DFT results

compound; space group; system; method; remark; result
iridium (Ir); Fm-3m; Cu solute atom at the (111) surface, close-packed B step (triangular riser) of the non-reconstructed (332) vicinal face, 12.5 Å terrace width, Cu line density 1 per 8.1 Å of step, reference state: Cu dopant in a topmost-layer Ir site midway across the terrace; r2SCAN+rVV10 on rescaled PBEsol geometries; not checked against measurements; "relative energy of the solute on a step-edge Ir lattice site -0.49 eV; site energy for substitution of a top-layer Ir atom at the foot of the step 0.42 eV; site energy of the solute adsorbed at the step, with a bulk reservoir for the extra iridium atom -0.32 eV; relative energy of the adatom-on-terrace configuration (additional Ir atom taken at the bulk energy per atom) 0.33 eV"
Mo interstitial in a-Hf2Si2O5N2; -; in charge state +2, EF = (E_VBM + E_CBM)/2, averaged over the most favourable site per cell; r²SCAN; "not checked against measurements; a learned potential made the glass"; "dissolution energy relative to bulk Mo 2.08 eV; solution energy referenced to the isolated Mo atom -3.54 eV"
hafnium oxide (HfO2); Pca2_1; Ta_Hf-H_i pair, charge -1, C1 symmetry, local vibrational mode: the 3rd highest of 3; PBEsol at r2SCAN's lattice; -; mode frequency (harmonic) 940 cm^-1
bare GaSb(110); -; "reaction AsH3(g) → AsH2* + H* (dissociative adsorption; AsH2 goes to the Ga atom and H to the Sb atom) at two bonded surface atoms (bare Ga and bare Sb), 1.58 nm² simulation cell"; transition-state theory on HSE06-D3(BJ)//r2SCAN+rVV10; r2SCAN+rVV10 missed its lab check on barriers; "log₁₀ of the rate of crossing the barrier from the gas, per free site, in s⁻¹, at p = 1 Torr and T = 400 °C 0.2; log₁₀ of the rate of crossing the barrier from the gas, per free site, in s⁻¹, at p = 1 Torr and T = 550 °C 0.7; log₁₀ of the rate of crossing the barrier from the gas, per free site, in s⁻¹, at p = 1 Torr and T = 700 °C 1.1; log10 k (s⁻¹) for barrier crossing from the adsorbed state, 400 °C 4.5; log10 k (s⁻¹) for barrier crossing from the adsorbed state, 550 °C 6.0; log10 k (s⁻¹) for barrier crossing from the adsorbed state, 700 °C 7.0"
exit-channel complex of the gas-phase Ti(CH3)2Cl2 + Al(CH3)3 → Ti(CH3)3Cl + Al(CH3)2Cl ligand exchange; -; singlet state; ωB97X-D3(BJ); -; "Ti–Cl distance (bond broken in the reaction) 2.53 Å; Ti-Cl Mayer bond order (bond broken by the reaction) 0.51; Al–C distance (bond broken in the reaction) 4.34 Å; Al-C Mayer bond order (bond broken by the reaction) 0.00; Ti–C separation for the bond created by the reaction 2.03 Å; Ti–C Mayer BO (bond made in the reaction) 1.18"
Pca2₁ Hf0.5Zr0.5O2 with 12.5% Gd on cation sites and 6.25% F on anion sites; -; zero stress, one Hf14Zr14Gd4O60F4 SQS supercell, coherent switching, oxygen moving across the cation planes, Pbcm pathway; LDA; "the same calculation in r2SCAN+rVV10 missed its lab check; real films switch at far lower fields"; "forward intrinsic coercive field (maximum-slope estimate from the switching path) 16.7 MV/cm; intrinsic coercive field from the maximum slope of the switching path, backward 15.6 MV/cm"
dissociation of adsorbed HCHO into adsorbed CH2 and O on the Hf/N-terminated HfN(100) surface; -; -; harmonic transition-state theory on r2SCAN+rVV10//rev-vdW-DF2; the same calculation in rev-vdW-DF2 missed its lab check on barriers; "base-10 logarithm of the forward reaction rate constant in s⁻¹ at 200 °C 2.6; base-10 logarithm of the forward reaction rate constant in s⁻¹ at 300 °C 4.5; base-10 logarithm of the forward reaction rate constant in s⁻¹ at 400 °C 5.8; log10(k_rev/s⁻¹) at 300 °C, per site at unit coverages 0.9; log10 of the probability of reaction per surface impingement from the gas at 300 °C 0.0"
amorphous 2:1:1 indium-gallium-zinc oxide; -; "O atom (bonded to 3 In and 1 Ga; 2.41 Å from the defect) at an O vacancy holding one H (charge -1; as H on metal; the missing O was bonded to 1 In, 1 Ga and 1 Zn; nearest metals Ga at 1.5 Å, In at 1.9 Å, Zn at 2.4 Å, Ga at 3.4 Å and Ga at 3.6 Å)"; LAK on r2SCAN geometries; "such values missed their lab check; a learned potential made the glass; it may ionize in a larger cell; metals trap two of the electrons, and in HSE06 such forms are almost never as stable as charge +1"; oxygen-17 quadrupolar coupling C_Q 1.92 MHz
diamond cubic Si; Fd-3m; Au on Si's site next to S on Si's site, charge +1, spin 1, about C3v symmetry, nucleus: Si with 4 Si at 2.35 to 2.36 Å, 5.9 Å from the atom with the most spin, mean of 3 alike; HSE; "the ground state is unsure; the isotropic part lacks core polarization"; "weakest principal silicon-29 hyperfine coupling -4.33 MHz; ²⁹Si A-tensor principal component of second-largest magnitude -4.46 MHz; ²⁹Si HF tensor principal value Aii (largest in magnitude) -8.53 MHz"
ligand exchange reaction [Pt(C2H3N3)(H2O)3]²⁺ + C2H3N3 → [Pt(C2H3N3)2(H2O)2]²⁺ + H2O in water; -; ligand, in any protonation state: 1,2,4-triazole; r2SCAN-D4/SMD//B3LYP-D4 with 12 explicit outer waters; "the same calculation in ωB97M-V/SMD missed its lab check; the method's mean absolute error on like measurements is 2.9 log units; a structure keeps a stray imaginary mode"; log10 of the stability constant at 25 °C 10.4
Cu2O; Pn-3m; Zn on Cu's site, charge -1, atom: Zn with 2 O at 1.98 Å and 1 Cu at 2.48 Å, part of the defect; r2SCAN ΔSCF; such values missed their lab check, which had only other elements; initial-state Zn 2p binding-energy shift with respect to the Zn_Cu defect with charge +1 -2.13 eV
amorphous In-Ga-O with In:Ga = 1:5; -; "Ga atom (bonded to 4 O; to 5 O without the defect; 2.47 Å from the defect) at an O vacancy holding one H (charge +1; as H on metal; the missing O was bonded to 4 Ga; nearest metals Ga at 1.9 Å, Ga at 2.1 Å, Ga at 2.5 Å, Ga at 2.7 Å and Ga at 3.0 Å)"; r²SCAN; "not checked against measurements; a learned potential made the glass; the structure isn't a minimum in HSE06; includes a lasting rearrangement of the glass; without the cell's charged background, about 0.2 eV higher per unit of positive charge; with the core hole its sign may differ"; "initial-state contribution to the Ga 1s binding energy shift from the average over Ga atoms in the defect-free film -0.18 eV; Ga 1s binding energy shift without final-state effects, relative to the same atom in the absence of the defect -0.12 eV"
amorphous In-Ga-O with In:Ga = 1:2; -; "Ga atom (bonded to 5 O; 3.96 Å from the defect) at an O vacancy holding two H (charge 0; as two H on metals; the missing O was bonded to 3 Ga; nearest metals Ga at 1.9 Å, Ga at 2.3 Å, Ga at 2.7 Å, Ga at 3.0 Å and Ga at 3.3 Å)"; HSE06 on r2SCAN geometries; "such values missed their lab check; a learned potential made the glass; includes a lasting rearrangement of the glass"; gallium-71 quadrupolar coupling C_Q -26.5 MHz
one F atom replacing one O atom in amorphous In-Ga-Zn oxide (In:Ga:Zn atomic ratio 1:4:1); -; Ga–O bond distances of 1.81, 1.93 and 1.94 Å at this oxygen site before the defect is introduced; HSE; "a learned potential made the glass; not checked against measurements; one site in one model"; Fermi level, counted upwards from the conduction band minimum, at which the ion takes two electrons and parts into a neutral O vacancy and a distant ion (charge +1) 0.20 eV
HZO (HfZrO4); Pc; Mg_Hf-N_O pair, polar orthorhombic phase, Hf and Zr in alternate (001) planes, charge +2, spin 1/2, on the O site with 2 Hf and 1 Zr at a mean 2.11 Å, about C1 symmetry, nucleus: Zr with 7 O at 2.09 to 2.29 Å, 3.02 Å from the atom with the most spin; DD-PBE0 on HSE06 geometries; the isotropic part lacks core polarization; ⁹¹Zr anisotropic hyperfine coupling constant b (A∥ = a + 2b) -3.40 MHz
bare Ru(0001); -; Ru atom (bonded to 5 C, and to 4 Ru of the surface) of intact adsorbed (benzene)(1,3-cyclohexadiene)ruthenium, coverage 0.99 per nm²; r2SCAN on r2SCAN+rVV10 geometries; partly dissociated, with a bond stretched by over 18%; "net Bader charge of the ruthenium atom in the ground state 0.37 e; Bader charge on Ru in the core-hole state, including the charge of the hole 0.03 e; adsorbate's uptake of Bader electrons in response to core ionisation (overstates the charge transfer) 1.08"
diffusion of the pair of substitutional Ag and a vacancy on Al sites along the Σ3 (112)[1-10] symmetric tilt grain boundary in CsCl-type IrAl; -; -; r²SCAN; "not checked against measurements; a path might leave an antisite behind"; "migration energy along [11-1] 3.68 eV; excess migration barrier over bulk for the easiest direction -0.29 eV; migration barrier in the easiest direction minus the bulk's, plus the segregation energy -0.62 eV"
CH3N* → CH3* + N* on the Mo/Si-terminated (110) surface of tetragonal MoSi2; -; -; r2SCAN+rVV10//rev-vdW-DF2; the same calculation in rev-vdW-DF2 missed its lab check; activation energy (Ea) relative to the adsorbed reactant state 1.60 eV
NbF5 on N(CH3)2-covered, Si-terminated NbSi2(10-12) (N(CH3)2 coverage 3.3 nm⁻²); -; periodic surface cell of 1.53 square nanometres; rev-vdW-DF2; "the surface itself rearranges; an adsorbed state may be short-lived; the search may have missed a lower arrangement of the layer"; "shortest Nb–Si bond length between adsorbate and surface 2.69 Å; shortest adsorbate-surface Nb-Nb bond length 2.94 Å; shortest F–Si bond length between adsorbate and surface 1.75 Å; shortest F–Nb bond length between adsorbate and surface 2.28 Å; length of the longest Nb-F bond within the adsorbed species 2.31 Å"
the reaction NiCl2* + Zn* → NiCl* + ZnCl* on Ni(111); -; -; rev-vdW-DF2; "this method missed its lab check; close to its periodic image, so may depend on the cell's size"; ETS − EIS, with the reactants adsorbed separately as the initial state 0.54 eV
amorphous Ga-Zn-O with Ga:Zn = 1:2; -; "O atom (bonded to 1 Ga and 2 Zn; 2.94 Å from the defect) at an O vacancy holding two H (charge +2; as one H on metal and a hydroxyl; the missing O was bonded to 1 Ga and 3 Zn; nearest metals Ga at 1.7 Å, Zn at 2.3 Å, Zn at 2.8 Å, Zn at 3.0 Å and Zn at 3.4 Å)"; HSE06 on r2SCAN geometries; "such values missed their lab check; a learned potential made the glass"; oxygen-17 quadrupolar coupling C_Q 4.74 MHz
V_O near the m-HfO2(001)/a-SiO2 interface; -; 0.6 Å into the amorphous SiO2 from interface 1, total charge +2, reaction: H in the O vacancy + H on a nearby anion → the vacancy + H2; HSE; "one path at one site in one model; not checked against measurements"; "activation energy of the forward reaction 0.58 eV; back-reaction barrier, Eb,rev 1.28 eV; reaction energy ΔEr (EFS − EIS) -0.71 eV"
clean Pt(111) surface; -; "N atom (in C6H18N3Ti; bonded to 2 C and Ti) of the adsorbed product of the step Ti(NMe2)4 → Ti(NMe2)3* + NMe2*, at a coverage of 0.94/nm²"; r2SCAN on r2SCAN+rVV10 geometries; "the program warned about the relaxation's electronic state; the product may have lower forms"; "net Bader charge of the nitrogen atom in the ground state -1.25 e; Bader charge on N in the core-hole state, including the charge of the hole -1.18 e; adsorbate's uptake of Bader electrons in response to core ionisation (overstates the charge transfer) 0.73"
hydroxylated α-Al2O3(0001) (15.3 bridging OH/nm²); -; "band of the antisymmetric Mo-O stretch of O bonded to two Al and Mo (mixed with the skeletal bend at Al bonded to six O; one mode per cell) at the reacting site before the step O-H* + (O)2MoF4* → (O)3MoF3* + HF (earlier: MoF6 binds at O-H and loses F as HF, then the grafted group loses F as HF to another O-H), slab model with a cell area of 1.4 nm²"; rev-vdW-DF2; "such values missed their lab check in r2SCAN+rVV10; less sure, as it couples to atoms that were held"; harmonic normal-mode frequency 722 cm^-1
beta-Ga2O3; C2/m; Mo on Ga's site, charge +2, spin 1/2, on the Ga site with 6 O at a mean 2.00 Å, about Cs symmetry, nucleus: Mo with 6 O at 1.90 to 2.09 Å, part of the defect and with the most spin; r2SCAN on HSE06 geometries; "transition-metal guests' couplings missed their lab check; the orbital term is left out, and may be large"; "A_iso(⁹⁵Mo) 67.3 MHz; anisotropic ⁹⁵Mo hyperfine constant b (A∥ = a + 2b) 31.9 MHz"
aluminum nitride (AlN); -; O_N-Si_Al pair, charge -1, spin 1/2, about Cs symmetry, nucleus: O with 3 Al at 1.75 to 1.82 Å, part of the defect, 2.73 Å from the atom with the most spin; r2SCAN on HSE06 geometries; -; "quadrupolar coupling constant χ of oxygen-17 3.64 MHz; ∫(ρ↑ − ρ↓) dV over the atom's Voronoi cell 0.018 electrons"
AsH3 on unpassivated In0.5Ga0.5As(110); -; not dissociated, surface concentration 0.69E14 cm-2; r2SCAN+rVV10; the alloy is an ordered stand-in; "shortest bond from adsorbate As to surface Ga 2.63 Å; largest change in As–H bond distance upon adsorption -0.013 Å"
β-Si3N4(0001) surface with 6.0 NH2/nm² and 6.0 NH/nm²; -; reaction N-H* + Al2Me6 → N-Al2Me5* + CH4 (first ligand exchange), computational cell spanning 1.50 nm^2; rev-vdW-DF2//r2SCAN+rVV10; not checked against measurements; "final-state energy with the by-product desorbed, referenced to the isolated reactants -0.73 eV; overall reaction energy at the most favourable site found (isolated reactants → isolated products) -1.96 eV; reaction energy from isolated reactants to adsorbed products (before desorption) -0.90 eV; desorption energy of the gaseous byproduct 0.16 eV"
(Sr, Hf) co-substituted perovskite BaTiO3 (1 Sr on Ba sites and 1 Hf on Ti sites per 8 formula units); -; 1 SQS cell, unstressed, sp. gr. R3m, apc ≤ bpc ≤ cpc, monodomain, 0 K, const. strain; GGA-PBEsol; "the same calculation in r2SCAN+rVV10 missed its lab check; the cell is polar, so this may be a frozen ferroelectric's response"; "min. principal dielectric constant (static) 34.7; middle eigenvalue of ε_static 55.0; largest principal static dielectric constant 55.0"
a-Co20Si80; -; melt-quench amorphous model, starting magnetic order ferromagnetic; GGA-PBEsol; "not fully relaxed; a learned potential made the glass"; volumetric mass density 3.93 g/cm3
free-standing Hf0.5Zr0.5O2 slab (parent phase: tetragonal P42/nmc, orientation: (101), cation layers: 6); -; hkl for a, b, c = 3.6, 3.6, 5.2 Å, Hf and Zr on alternating planes, no adsorbates, 2 Dy_Hf and 1 V_O in each 45 Å² surface cell, dopants in the first subsurface cation layer; one-shot HSE06 on r2SCAN+rVV10 orbitals and geometries; "the same calculation in r2SCAN+rVV10 missed its lab check; the doped film is only metastable with the dopants in the middle; includes a rearrangement of a face with the dopants in the middle"; Dy dopant segregation energy referenced to the mid-film position, negative for favorable segregation -0.518 eV per Dy
Cl-terminated Si0.5Ge0.5(100)-(2×1) with one Cl per dimer atom; -; etch step (*Ge)2(*GeCl)SiCl + Cl2(g) → (*Ge)2SiCl2 + *GeCl2 (Cl2 breaking the Si-Ge dimer bond), fourfold-coordinated Si, initially 2.04 Å from Cl and 2.38/2.39/2.46 Å from its Ge neighbors, 2.46 Å bond dissociates, 1.22 nm² simulation cell; r2SCAN+rVV10; one random arrangement of the alloy; outward surface dipole change per cell from before to after the step, with any gas-phase product removed 0.01 e Å